Calculated properties

## Ca2Ir2Ge2B (space group C2/m)
r²SCAN results
Ir 5d electron count per atom (filled states): 8.1
occupied Ir 5d band center relative to the Fermi level: -3.69 eV
Ge 4s electron count per atom (filled states): 1.5
occupied Ge 4s band center relative to the Fermi level: -9.21 eV
Ge 4p electron count per atom (filled states): 3.2
occupied Ge 4p band center relative to the Fermi level: -3.61 eV

## HfZrPd2Cu2Al2 (space group P-4m2)
r²SCAN results
computed Eg: 0.0 eV